r2SCAN+rVV10 run on galena (PbS) (No. 225), (111) surface plane, terminated by a half-occupied layer of Pb, with S beneath finished: surface energy per unit area = 0.55 J/m2
r2SCAN+rVV10 run on ZnBa2AsN (10-1) surface (No. 11), As-terminated, with Ba beneath finished: surface energy per unit area = 0.71 J/m2
DFT-r2SCAN run on LiScS2 (R-3m), (10-11) surface, ending in half a plane of Li over S finished: surface energy per unit area = 0.73 J/m2
DFT-r2SCAN run on CaCoN3 (C2/m), (010) surface, ending in CaCoN3 over CaCoN3 finished: surface energy per unit area = 0.63 J/m2
DFT-r2SCAN run on BaRu2O6 (P-31m), (0001) surface, ending in half a plane of Ba over 3 O finished: surface energy per unit area = 0.79 J/m2
DFT-r2SCAN run on skutterudite IrP3 (310) surface, terminated by a half-occupied layer of Ir, with P beneath finished: surface energy per unit area = 1.80 J/m2
DFT-r2SCAN run on PtBaAs2 (010) surface (No. 63), As-terminated, with Ba beneath finished: surface energy per unit area = 0.70 J/m2
DFT-r2SCAN run on SbO5As (001) surface (No. 19), terminated by 2 O, with Sb beneath finished: surface energy per unit area = 1.05 J/m2
DFT-r2SCAN run on Bi3Ba4O10 (001) surface (No. 139), O-terminated, with Ba beneath finished: surface energy per unit area = 0.66 J/m2
DFT-r2SCAN run on Ta3BiO9 (001) surface (No. 11), terminated by 2 O, with Bi beneath finished: surface energy per unit area = 1.01 J/m2
DFT-r2SCAN run on IrP3O9 (010) surface (No. 2), terminated by a half-occupied layer of O, with a half-occupied layer of Ir, a half-occupied layer of O and O beneath finished: surface energy per unit area = 1.17 J/m2
r2SCAN+rVV10 run on PtBa3S2 (010) surface (No. 71), PtBa3S2-terminated, with PtBa3S2 beneath finished: surface energy per unit area = 0.48 J/m2
DFT-r2SCAN run on rock-salt HfN (110) surface (No. 225), HfN-terminated, with HfN beneath finished: surface energy per unit area = 2.82 J/m2
r2SCAN+rVV10 run on Tl2Te3 (10-1) surface (No. 15), Te-terminated, with Tl beneath finished: surface energy per unit area = 0.30 J/m2
r2SCAN+rVV10 run on BiSeBr (001) surface (No. 62), Br-terminated, with Bi beneath finished: surface energy per unit area = 0.31 J/m2
r2SCAN+rVV10 run on AlBi2Se2BrCl4 (010) surface (No. 2), terminated by a half-occupied layer of Br, with Cl beneath finished: surface energy per unit area = 0.37 J/m2
DFT-r2SCAN run on Mo (Im-3m), (100) surface, ending in half a plane of Mo over Mo finished: surface energy per unit area = 3.37 J/m2 [experimental value: Mo (Im-3m): mean surface energy = 1.96 J/m² (solid at melting point)]
DFT-r2SCAN run on Sr2PO3N (001) surface (No. 62), Sr-terminated, with 2 O beneath finished: surface energy per unit area = 0.91 J/m2
DFT-r2SCAN run on LaPtGa2Al4 (P4/mmm), (102) surface, ending in Al over Ga finished: surface energy per unit area = 1.19 J/m2
r2SCAN+rVV10 run on AlGeTe3 (10-11) surface (No. 162), Te-terminated, with Ge beneath finished: surface energy per unit area = 0.47 J/m2
DFT-r2SCAN run on defect chalcopyrite Al2HgS4 (100) surface, terminated by a half-occupied layer of S, with a half-occupied layer of S and HgAl2 beneath finished: surface energy per unit area = 0.54 J/m2
DFT-r2SCAN run on paracelsian-type Ga2SrSi2O8 (102) surface, GaO2-terminated, with Ga beneath finished: surface energy per unit area = 0.86 J/m2
r2SCAN+rVV10 run on spinel CdY2S4 (111) surface, terminated by a half-occupied layer of Y, with Cd beneath finished: surface energy per unit area = 0.90 J/m2
DFT-r2SCAN run on Sc7Ga3N2 (Cmmm), (010) surface, ending in Sc over Ga finished: surface energy per unit area = 0.84 J/m2
r2SCAN+rVV10 run on hexagonal Na3Bi (P63/mmc), (10-11) surface, ending in Na over 2 Na finished: surface energy per unit area = 0.42 J/m2
DFT-r2SCAN run on SnPdSm (100) surface (No. 62), Sm-terminated, with PdSn beneath finished: surface energy per unit area = 1.25 J/m2
DFT-r2SCAN run on ilmenite SnCdO3 (01-12) surface, O-terminated, with O and Cd beneath finished: surface energy per unit area = 1.22 J/m2
DFT-r2SCAN run on SnMgAg2S4 (110) surface (No. 82), terminated by a half-occupied layer of AgMg, with S beneath finished: surface energy per unit area = 0.55 J/m2
DFT-r2SCAN run on Ir3La2Sb4 (100) surface (No. 62), terminated by a half-occupied layer of La, with Sb beneath finished: surface energy per unit area = 0.94 J/m2
r2SCAN+rVV10 run on WS2 (P-6m2), (0001) surface, ending in S over W finished: surface energy per unit area = 0.12 J/m2
DFT-r2SCAN run on Sr2Nb2O7 (Cmc21), (010) surface, ending in O over Sr, O and Nb finished: surface energy per unit area = 0.46 J/m2
DFT-r2SCAN run on PdNa2Cl4 (101) surface (No. 130), Cl-terminated, with Cl beneath finished: surface energy per unit area = 0.20 J/m2